Compound; Symmetry; Functional; Magnetic moment [μ_B/atom]
Cu1 Rh5; Cm; r2SCAN; 0.34